Simulation summary

With r²SCAN+D3(BJ), we obtain for a vanadium-on-hafnium substitution (site 1 of 3) in monoclinic Hf3SnO8 (hafnium tin oxide) (space group P2) (substitution level 1/6) a computed max. energy gap near EF of 1.706 eV and a computed HOMO-LUMO energy gap ΔEHL of 0.821 eV. Calculations on the (110) surface of Hf2NbGa (space group P4/mmm) (12.1 Å film) with hybrid DFT (HSE06) yield a DOS within ~0.2 eV of EF of 0.805 states/eV per atom. With DFT (r2SCAN), we obtain for neutral arsenic on the molybdenum site (site 3 of 3) in monoclinic WMo3P6As2 (space group Cm) (36-site supercell) a mean radial displacement of the defect's first coordination shell (positive outward) of 0.107 Å and a largest atomic shift in the host crystal of 0.220 Å. With hybrid DFT (HSE06), we obtain for a thin film exposing the (100) face of intermetallic MgHf2Ni2 (thickness: approx. 7 Å, indexing: ordered cell, substitution: Sc for outermost Hf) a vacuum work function of 3.57 eV. Calculations on a (010)-oriented monoclinic Bi3PS3 surface (space group P21/m) (film 10.2 angstroms in thickness) with hybrid DFT (HSE06) (remark: doubtful: it includes the strain energy of another functional's geometry) yield a specific surface energy of 0.48 J/m². With BEEF-vdW, we obtain for a scandium-on-zirconium substitution in monoclinic intermetallic MgZr2 (space group C2/m) (substitution level 1/24) (remark: doubtful: it includes the strain energy of another functional's geometry) a substitutional energy of -0.21 eV. Calculations on tetragonal K2TeBr4 (space group I4/mmm) with PBEsol+D3 yield a formation energy per atom of -1.46 eV per atom. With hybrid DFT (HSE06), we obtain for a thin film exposing the (100) face of intermetallic ScZr2Co (thickness: approx. 9 Å, indexing: ordered cell, substitution: Fe for outermost Co) (remark: doubtful) a vacuum work function of 3.23 eV. Calculations on a (100)-oriented tetragonal HfGeSe surface (space group P4/nmm) (film 3.7 angstroms in thickness) with r²SCAN+D3(BJ)-ATM (remark: doubtful: it includes the strain energy of another functional's geometry) yield a specific surface energy of 0.98 J/m². Calculations on a (100)-oriented surface of orthorhombic Ba3In2Ge2 (barium indium germanide) (space group Immm) (film 11.2 angstroms in thickness) with hybrid DFT (HSE06) yield a DOS within ~0.2 eV of EF of 0.842 states/eV per atom. With N12, we obtain for a neutral vacant mercury site (site 3 of 5) in triclinic MgHg5SeTe5 (space group P1) (36-atom cell, μi = μi(pure element)) (remark: doubtful: it includes the strain energy of another functional's geometry) a defect formation energy of 1.74 eV. With DFT (PBEsol), we obtain for monoclinic Hg3Zn4Te7 (mercury zinc telluride) (space group Cm) a Voigt–Reuss–Hill shear modulus of 18.93 GPa, a Hill Young's modulus EH of 49.96 GPa and a polycrystalline Poisson's ratio ν (Hill average) of 0.320. With DFT (PBEsol), we obtain for a (11-20)-oriented hexagonal intermetallic DyCd2 surface (space group P6/mmm) (film 9.9 angstroms in thickness) a specific surface energy of 1.06 J/m². Calculations on a (100)-oriented tetragonal intermetallic ScZr2Ni2 surface (space group P4/mbm) (film 14.5 angstroms in thickness) with MS0 (remark: doubtful: it includes the strain energy of another functional's geometry) yield a specific surface energy of 1.73 J/m². Calculations on a (100)-oriented tetragonal intermetallic MgCe2Cu2 surface (space group P4/mbm) (film 7.7 angstroms in thickness) with DFT (PBEsol) yield a computed band gap of 0.00 eV. With GAM, we obtain for the (11-20) surface of SnGe3C2 (space group P3m1) (7.2 Å film) (remark: doubtful: it includes the strain energy of another functional's geometry) a specific surface energy of 0.56 J/m². Calculations on a (10-10)-oriented surface of hexagonal TiNbSi (titanium niobium silicide) (space group P-62m) (film 17.6 angstroms in thickness) with hybrid DFT (HSE06) (remark: doubtful: it includes the strain energy of another functional's geometry) yield a specific surface energy of 2.65 J/m². With hybrid DFT (HSE06), we obtain for the (110) surface of LaPdIn4 (space group Cmcm) (8.8 Å film) a DOS within ~0.2 eV of EF of 0.539 states/eV per atom. With hybrid DFT (HSE06), we obtain for a neutral Sn vacancy (site 1 of 2) in Fe3Sn4 (space group C2/m) (28-atom cell, Fe-rich) (remark: doubtful: it includes the strain energy of another functional's geometry) a defect formation energy of 1.64 eV. Calculations on rhombohedral CdHg4Se2Te3 (space group R3m) with Stillinger-Weber (force field) yield a Voigt–Reuss–Hill shear modulus of 16.91 GPa, a Hill Young's modulus EH of 45.15 GPa, an elastic stiffness c11 of 70.72 GPa, an elastic stiffness c12 of 34.81 GPa, an elastic stiffness c13 of 31.89 GPa and an elastic stiffness c33 of 72.37 GPa. With PET-MAD-S 1.6 (machine-learned potential), we obtain for trigonal Ta2NbSiC4 (space group P3m1) a mean atomic volume of 13.2 A^3/atom. With hybrid DFT (HSE06), we obtain for tetragonal CsKV2N4 (cesium potassium vanadium nitride) (space group I-4m2) a theoretical density of 3.940 g/cm3, a mean nearest-neighbour distance of 2.187 Å, a mean interatomic distance between cesium and its 20 nearest neighbouring atoms of 3.470 Å and a mean interatomic distance between potassium and its 20 nearest neighbouring atoms of 3.470 Å. With SOGGA, we obtain for monoclinic Ge7Si4C3 (space group Cm) a DOS within ~0.4 eV of EF of 0.116 states/eV per atom. Calculations on a zinc-on-nickel substitution in tetragonal nickel aluminate (space group I41/amd) (substitution level 1/4) with HSEsol yield a net spin magnetization integrated over the cell of 6 μB and a largest single-site spin moment (m_max) of 1.764 μB. With r²SCAN+SOC, we obtain for orthorhombic Sr4Pd8BiSb3 (strontium palladium bismuth antimonide) (space group Fmm2) (remark: doubtful: it includes the strain energy of another functional's geometry) an E_mix (ref. SrPd2Bi and SrPd2Sb, both Pmmn) of 0.283 meV/atom. With DFT (r2SCAN), we obtain for a (110)-oriented tetragonal intermetallic Fe2Pt3Ni surface (space group P4/mmm) (film 7.6 angstroms in thickness) a specific surface energy of 2.28 J/m². With DD-r²SCANH, we obtain for In substituting for Hg (site 2 of 2) in MgHgZnS3 (space group P3m1) (1 in 8) (remark: doubtful: a missing or small moment may come from starting with too little spin, or none) a computed max. energy gap near EF of 1.233 eV, a computed HOMO-LUMO energy gap ΔEHL of 0.000 eV, a net spin magnetization integrated over the cell of 0.000 μB and a largest single-site spin moment (m_max) of 0.000 μB. With r²SCAN-L, we obtain for a neutral vacant calcium site (14-fold site) in rhombohedral intermetallic Ca3Au4Sn (space group R-3m) (32-site supercell) a DOS within ~0.4 eV of EF of 0.362 states/eV per atom. Calculations on a (101)-oriented tetragonal ThAsS surface (space group P4/nmm) (film 10.7 angstroms in thickness) with DFT (r2SCAN) (remark: doubtful) yield a DOS within ~0.2 eV of EF of 0.261 states/eV per atom. With hybrid DFT (HSE06), we obtain for a boron-on-copper substitution in wurtz-stannite MgCu2SiSe4 (substitution level 1/8) a substitutional energy of 3.64 eV. Calculations on chalcopyrite magnesium germanium phosphide with hybrid DFT (HSE06) yield a length of lattice vector a of 5.762 Å and a lattice constant c of 10.62 Å. Calculations on a (11-20)-oriented rhombohedral intermetallic BaSrMgPd surface (space group R3m) (film 6.9 angstroms in thickness) with DFT (PBEsol) yield a vacuum work function of 2.78 eV.